Simulation summary

Within r2SCAN with the coupling to phonons, Zr3GaO in Cmcm is found to have a r2SCAN Sommerfeld coefficient of 8.61 mJ/(mol K²).